Formula & Symmetry & System & Theory & Result \\
\hline
KNa2SbCl6 & R3 & - & r2SCAN+rVV10 & DOS-weighted average of E − E_VBM over occupied Cl 3p states -1.94 eV \\
C10H24GaN3 & P-1 & - & r2SCAN+rVV10 shifted to the HSE06 gap & refractive index n_b at 589 nm 1.63; refractive index at 589 nm in a direction 31° from the a axis 1.64; refractive index at 589 nm at 51° to the c axis 1.65 \\
strontium silver gallium nitride Sr2AgGaN & P21/m & - & r²SCAN & reflectance (λ = 450 nm) 32 %; reflectance (λ = 550 nm) 38 %; reflectance (λ = 633 nm) 45 %; reflectance (λ = 650 nm) 45 % \\
Bi2Ti3(PO4)6 & R3 & - & HSE & calculated E_g (direct) 4.12 eV; calculated SOC-corrected band gap 4.02 eV; calculated lowest direct bandgap including spin-orbit interaction 4.08 eV \\
Sr-Mg-Zn compound SrMg5Zn3 & Cmcm & - & r²SCAN & ε_2 at 3 eV excluding the intraband (Drude) term 7.4; ε_2 at 5 eV excluding the intraband (Drude) term 1.8 \\
barium iridium oxide BaIrO4 & P-1 & recoil-free γ-ray resonance absorption by iridium-193 & r²SCAN & chemical isomer shift of Ir relative to iridium metal 1.04 mm/s \\
scandium tantalum boride ScTaB4 & Immm & - & r²SCAN & ε′(633 nm) -0.63; imaginary part of the dielectric function at 633 nm 22 \\
Y3Rh4Ge4 & Immm & - & r²SCAN & K_0 142 GPa \\
Rb6Au2OCl2 & C2/m & - & r2SCAN+rVV10 & per-atom electron population of the occupied Rb(4p) states 6.0; DOS-weighted average of E − E_VBM over occupied Rb 4p states -11.06 eV; per-atom electron population of the occupied Au(5d) states 10; DOS-weighted average of E − E_VBM over occupied Au 5d states -2.51 eV; per-atom electron population of the occupied O(2p) states 5.4; DOS-weighted average of E − E_VBM over occupied O 2p states -0.05 eV \\
Hf-Ga-Bi compound Hf4GaBi & I422 & - & r²SCAN & average Bader charge of Hf 0.73 e; average Bader charge of Ga -1.40 e; average Bader charge of Bi -1.53 e \\
PaTiO4Cl & C2/m & - & r2SCAN shifted to the HSE06 gap & refractive index n (λ → ∞) 2.08; high-frequency dielectric constant 4.31; refractive index at 589 nm 2.15; long-wavelength birefringence 0.133; 589 nm birefringence 0.153; Abbe coefficient 21 \\
ScNiIn2 & Cmcm & - & r²SCAN & CIELAB lightness L* 75; CIELAB a* 2; yellowness (b*) 3; CIELAB chroma 4 \\
Ca-Pd-Au compound Ca2Pd2Au3 & C2/m & - & r²SCAN & elastic stiffness C11 118 GPa; elastic stiffness C12 60.2 GPa; elastic stiffness C13 65.2 GPa; elastic stiffness C22 136 GPa; elastic stiffness C23 89.5 GPa; elastic stiffness C33 145 GPa \\
Sr-Zn-Ga compound Sr8ZnGa2 & C2/m & - & r²SCAN & cell volume per atom 38.9 A^3/atom \\
K2IrAgH6 & P-3m1 & - & r²SCAN & EFG tensor eigenvalue V_zz for H 1.15 ×10²¹ V/m²; hydrogen electric field gradient (EFG) asymmetry parameter 0.04; magnitude of the H quadrupole coupling constant 0.080 MHz; highest-frequency H NQR line 0.061 MHz \\
potassium lead manganese bromide K2PbMnBr6 & R-3 & - & r2SCAN+U+rVV10 & magnitude of the spin contribution to the manganese magnetic moment in the presence of SOC 4.55 μ_B \\